## tetragonal BiSc2O2 (#139), compare: mixture
BEEF-vdW results
BEEF-vdW formation energy: -2.537 eV per atom
BEEF-vdW ensemble standard deviation of the formation energy: 0.220 eV per atom
spread of ΔE = E − E(competing-phase mixture): 26 meV atom⁻¹
ensemble fraction with E < E(competing-phase mixture): 17 %

## cubic Cs12K3Au4 (#229), compare: elements
BEEF-vdW results
BEEF-vdW formation energy: -0.199 eV per atom
BEEF-vdW ensemble standard deviation of the formation energy: 0.096 eV per atom